Computed values

ordered In₀.₅Sc₀.₅N in P3m1 (lattice fixed to that of InAlN₂) was studied in PBEsol, where its bulk modulus K equals 247 GPa.